At the r2SCAN meta-GGA level, Si_Ga at the As core of the 30° Shockley partial dislocation in cubic AsGa (F-43m, no. 216) (Burgers vector 1/6⟨112⟩, line along ⟨110⟩, glide plane (111), core structure: glide set, with its core atoms paired along the line, one defect per 16.0 Å of line) (remark: this method missed its lab check in Si; includes the potential of a charged line, which depends on the cell) shows a defect–dislocation binding energy for q = +1, positive for attraction of 0.07 eV.
According to r²SCAN-D4//ωB97X-D3(BJ), the gas-phase ion-pair formation e⁻ + CF2ICF2I → CF2ICFI⁺ + F⁻ + e⁻ (parent molecule: tetrafluoro-1,2-diiodoethane) (remark: not checked against measurements) has an Eth (thermochemical, 0 K) of 9.42 eV.
According to r²SCAN+rVV10, the reaction SnCl4 → SnCl3* + Cl* on a-HfO2 slab with 6.7 surface OH per nm² (1.19 nm² cell) (remark: not checked against measurements; one patch of a glass that a learned potential made) has a reaction energy from the separated reactants to the adsorbed products of -1.82 eV.
At the RPBE on r²SCAN geometries level, Cd on Cu's site at the intrinsic stacking fault on (111) in Cu (Fm-3m) (remark: not checked against measurements) shows a ΔE_seg (site adjacent to the fault plane, nearest position, negative = segregation favored) of -0.032 eV.
According to HSE06-D3(BJ)//r²SCAN+rVV10, the reaction N-H* + PCl3 → N-PCl2* + HCl on amorphous Si2N2O (1.7 NH2/nm², 3.4 OH/nm², 3.4 NH/nm²) (1.18 nm² cell) (remark: not checked against measurements; its edge-sharing tetrahedra may be unusually reactive; one patch of a glass that a learned potential made; the adsorbed by-product has given its proton to another atom; the slab has a lower form) has a reaction energy from the separated reactants to the adsorbed products of -1.08 eV and an energy cost of desorbing the volatile by-product of 0.74 eV.
At the ωB97X-D3(BJ) level, gaseous In(O)H⁻ (doublet, anion of: hydridooxoindium) shows a zero-point energy EZP of 0.149 eV.
At the RPBE//rev-vdW-DF2 level, SiH3Br surface species on a Mo3Si(110) slab with silicon termination (remark: the same calculation in rev-vdW-DF2 missed its lab check on binding energies; some starts fell apart, so it may be short-lived) shows a harmonic free energy of adsorption at 10 Pa and 200 °C of 0.34 eV, a harmonic free energy of adsorption at 10 Pa and 300 °C of 0.60 eV and a harmonic free energy of adsorption at 10 Pa and 400 °C of 0.85 eV.
At the HSE06-D3(BJ)//r²SCAN+rVV10 level, the reaction MoO2Cl* + H2 → MoHOCl(OH)* on a-Ta2O5 (4.7 OH/nm²) bearing O-MoO2Cl* from O-H* + MoO2Cl2 → O-MoO2Cl* + HCl (1.27 nm² cell) (remark: not checked against measurements; one patch of a glass that a learned potential made; the adsorbed and transition states count from slightly different forms of the surface; the precursor's own reaction is doubtful; the reference surface relaxed to a lower form; the slab has a lower form) shows a reaction barrier from the adsorbed state of 1.57 eV.
According to HSE06-D3(BJ)//r²SCAN+rVV10, the reaction butanal → C4H8O* (in which its C bonds to the surface's O) on hydroxylated m-ZrO2(-111) slab carrying 4.5 bridging OH per nm² (1.33 nm² cell) (remark: not checked against measurements) has a reaction energy from the separated reactants to the adsorbed products of -1.54 eV.
According to HISS, Ag on Ga's site in β-Ga2O3 (C2/m) (on the Ga site with 6 O neighbours at a mean 2.00 Å, net spin 2 μB at charge 0 and 1 μB at charge -1) (remark: such barriers missed their lab check, and real ones can be far lower) has a Marcus electron-capture barrier, q = 0 of 0.60 eV.
At the ωB97M-V//ωB97X-D3(BJ) level, the dissociation of gaseous SiBr2⁺ into SiBr and Br⁺ (remark: not checked against measurements) shows a 0 K dissociation energy of 6.13 eV.
At the transition-state theory on r²SCAN-D4//PBE0-D3(BJ) level, the gas-phase reaction AsH2(vinyl) → AsH + C2H4 (remark: not checked against measurements; the products need a change of spin) shows a log10 of the HPL rate constant k∞ in s⁻¹ at 200 °C of -3.6, a log10 of the HPL rate constant k∞ in s⁻¹ at 300 °C of -0.6 and a log10 of the HPL rate constant k∞ in s⁻¹ at 400 °C of 1.5.
According to PBE0-D3(BJ)//ωB97X-D3(BJ), the gas-phase dissociative electron attachment e⁻ + Ga(EtCp) → Ga⁻ + EtCp (remark: not checked against measurements; an atom's spin-orbit lowering may be too small) has an Eth (thermochemical, 0 K) of 3.16 eV.
At the r2SCAN meta-GGA level, an O atom (bonded to 3 In at 2.19 to 2.25 Å) in a-In–Ga–Zn–O with cation ratio In:Ga:Zn = 10:1:1 (defect-free, quenched sample 4) (remark: such values missed their lab check; a learned potential made the glass) shows an oxygen-17 quadrupolar coupling C_Q of 4.57 MHz and an electric field gradient asymmetry parameter of 0.11.
According to HSE06 ΔSCF on r²SCAN+rVV10 geometries, an N atom (in C3H9AlNO; bonded to 2 H and Al; accepting an H bond from N, donating an H bond to N) of the adsorbed product of the step N-AlMe(OiPr)* + NH3 → N-Al(NH2)(OiPr)* + CH4 (earlier: AlMe2(OiPr) monomer binds at N-H and loses Me as CH4) on NH2/H-terminated AlN(10-10) (one NH2 on each top-layer Al, one H on each top-layer N) (coverage 1.08 per nm²) (remark: its lab check passed, but had no case like this; the product may have lower forms) has a N 1s core-electron binding energy (CEBE) from the adsorbate-free substrate's vacuum level on a scale anchored to one measured line of 401.85 eV and a binding energy offset of the nitrogen 1s photoemission peak from the substrate's own peak of 0.92 eV.
According to r²SCAN-D4/SMD//B3LYP-D4, the aqueous cleavage of the Ge-Ge bond of Ge(GeH3)(OH)2-GeH3 (a cluster model of germanium) by H2F3⁻ (3 further explicit waters, etchant at 1 mol/L, associative path) (remark: this method missed its lab check) has a G(product complex) − G(separated reactants) at 25 °C of -3.7 kJ mol⁻¹.
According to rev-vdW-DF2//r²SCAN+rVV10, the removal of one surface atom as TiO2(g) on initially bare TiN(100) in which 5.6 N per nm² have been substituted by O (0.71 nm² cell) (remark: not checked against measurements; an upper bound) has an energy of removal at the most favourable site found, using surface ligands where any are needed of 10.20 eV.
At the PBEsol ΔSCF on r²SCAN+rVV10 geometries level, a surface N atom (bonded to 2 H and Si, and to B of the adsorbate; donating an H bond to N; level with the adsorbate-free surface's top heavy atom) beside intact adsorbed BMe3 on (0001) surface of β-Si3N4 with NH2 and NH coverages of 6.0 and 6.0 nm⁻² (coverage 0.67 per nm²) (remark: its lab check passed, but had no case like this) shows a N 1s core-electron binding energy (CEBE) from the adsorbate-free substrate's vacuum level on a scale anchored to one measured line of 402.77 eV and a binding energy offset of the nitrogen 1s photoemission peak from the substrate's own peak of 2.22 eV.
According to CCSD(T)//ωB97X-D3(BJ), the gas-phase dissociative electron attachment e⁻ + GeHMe3 → GeMe3⁻ + H (remark: not checked against measurements) has an Eth (thermochemical, 0 K) of 2.41 eV.
At the HSE06 on r²SCAN geometries level, a Ga atom (bonded to 4 O; 2.53 Å from the defect) at interstitial H (charge -1; as a hydroxyl; nearest metals Ga at 2.4 Å, Ga at 2.5 Å, Zn at 2.5 Å, Zn at 3.2 Å and In at 3.4 Å) in a-InGaZnO4 (low density, 4.75 g/cc) (remark: such values missed their lab check; a learned potential made the glass; metals trap two of the electrons, and in HSE06 such forms are almost never as stable as charge +1; includes a lasting rearrangement of the glass) shows a ⁷¹Ga quadrupole coupling constant (C_Q) of 13.7 MHz.
At the ωB97M-V//ωB97X-D3(BJ) level, the gas-phase dissociative ionization e⁻ + YEtCl2 → YEtCl⁺ (rearranged) + Cl + 2 e⁻ (remark: not checked against measurements) shows an Eth (thermochemical, 0 K) of 11.26 eV.
According to r²SCAN+rVV10, vinyltrimethylsilane adsorbed on α-cristobalite SiO2(101) with 4.9 single silanols per nm² (coverage 0.61 per nm², intact) (remark: this method missed its lab check) has an adsorption energy, defined as E(adsorbate/surface) − E(surface) − E(free adsorbate) of -0.62 eV.
According to LAK, tetragonal GeIrLa (I41md, no. 109) (r2SCAN structure) has a ρ₀λ product along a (constant mean free path approximation) of 31.9 ×10⁻¹⁶ Ω m², a product of bulk resistivity and electron mean free path for current along c, with constant mean free path of 45.2 ×10⁻¹⁶ Ω m² and a ρ·λ (constant-MFP model, with ρ taken as 3/Tr σ) of 35.3 ×10⁻¹⁶ Ω m².
At the r²SCAN ΔSCF on HSE06+D3(BJ) geometries level, an O atom (bonded to 3 Hf at 2.03 to 2.10 Å; 6.3 Å into the amorphous HfO2 from the interface) in a stack of amorphous HfO2 on monolayer MoS2 (remark: atoms' shifts narrowly missed their lab check; one small model of the interface) shows a ΔEB(O 1s) referenced to the average line position inside the a-HfO2 layer of -0.01 eV.
According to HSE06 (relaxed in HSE06), N on O's site in amorphous In-Zn oxide (In:Zn = 2:1) (at an O site originally bonded to In at 2.09 Å, In at 2.22 Å, In at 2.25 Å, Zn at 2.47 Å, Fermi level at the conduction band minimum, against ½N2 and ½O2) (remark: a learned potential made the glass; not checked against measurements, and a related check on crystals missed; one site in one model; includes a lasting rearrangement of the glass) has a charged-state formation energy (q = -1) of 3.72 eV.
At the r²SCAN+rVV10 level, the CHF3 adsorption complex on Si0.5Ge0.5(100)-(2x1) at an hydrogen coverage of one atom per dimer atom (coverage 0.82 per nm², intact) (remark: not checked against measurements; one random arrangement of the alloy) shows an adsorption energy, defined as E(adsorbate/surface) − E(surface) − E(free adsorbate) of -0.22 eV.
According to scalar-relativistic MP2, an isolated pair of neutral K and Cr atoms (lowest electronic state found, head-on collision, by centre-of-mass energy) (remark: not checked against measurements; less sure, as one determinant describes the pair poorly) has a turning-point distance for a collision energy of 1 eV of 2.231 angstrom and a turning-point distance for a collision energy of 3 eV of 1.901 angstrom.
According to ωB97X-D3(BJ), the transition state of the gas-phase oxygen transfer MoO2Cl2 + CO → MoOCl2 + CO2 (singlet path) has an imaginary frequency magnitude of 578 cm^-1, a Mo–C bond length (additional bond between the reactants) of 2.07 angstrom, a Mo-C MBO (additional reactant–reactant bond) of 0.67 and a Hirshfeld group charge Q of the atoms originating from the first reactant of -0.02 e.
At the RPBE-D3(0) on r²SCAN+rVV10 geometries level, one bromine atom on suspended monolayer 1H-WS2 with a single top-side sulfur vacancy (where it lands from above) shows a M_tot (spin) of 1 Bohr magnetons.
At the harmonic transition-state theory on RPBE//rev-vdW-DF2 level, Al(CH3)2I(a) → Al(CH3)I(a) + CH3(a) on the molybdenum (111) surface shows a log10 of the rate constant of the forward reaction in s⁻¹ at 200 °C of 6.5, a log10 of the rate constant of the forward reaction in s⁻¹ at 300 °C of 7.6, a log10 of the rate constant of the forward reaction in s⁻¹ at 400 °C of 8.3, a log10 of the backward rate constant in site⁻¹ s⁻¹ at 300 °C and unit coverages of 8.0 and a log₁₀ of the surface reaction probability per collision from the gas phase at 300 °C of 0.0.
At the scalar-relativistic PBE0 level, an isolated pair of neutral Se and Au atoms (lowest electronic state found, relative to the separate atoms) (remark: not checked against measurements) shows an interatomic potential energy U(r) at r = 0.8 Å of 574.3 eV, an interatomic potential energy U(r) at r = 0.9 Å of 353.4 eV, an interatomic potential energy U(r) at r = 1 Å of 219.1 eV, an interatomic potential energy U(r) at r = 1.1 Å of 135.6 eV, an interatomic potential energy U(r) at r = 1.2 Å of 84.24 eV and an interatomic potential energy U(r) at r = 1.3 Å of 52.26 eV.
At the ωB97M-V/SMD//B3LYP-D4 level, the Si-C bond-breaking step in wet etching of low-k SiCOH (modeled by the SiF3-CH3 cluster) by aqueous OH⁻ (1 further explicit water, etchant at 1 mol/L, associative path) (remark: this method missed its lab check; with so few waters the separated reactants lie too high, so the etchant seems too reactive) shows a relative Gibbs energy of the pre-reactive complex (25 °C, separated reactants as zero) of 28.9 kJ mol⁻¹, a G(TS1) − G(separated reactants) for Si–O bond formation with H transfer at 25 °C of 31.6 kJ mol⁻¹, a Gibbs free energy of the intermediate (adduct) relative to the separated reactants at 25 °C of -74.1 kJ mol⁻¹, a Gibbs energy of the second transition state relative to the separated reactants (Si-O forms, Si-C breaks and H transfer, 25 °C) of 70.1 kJ/mol and a G(product complex) − G(separated reactants) at 25 °C of -178.0 kJ mol⁻¹.